Simulation summary

When bcc magnesium is calculated with PBE+D3, the density of states within about 0.2 eV of the Fermi level is 0.380 states/eV per atom and the energy relative to the hcp structure is 34.07 meV/atom.
When AgAu4Sb (No. 187) is calculated with PBEsol, the density of states within about 0.2 eV of the Fermi level is 0.305 states/eV per atom.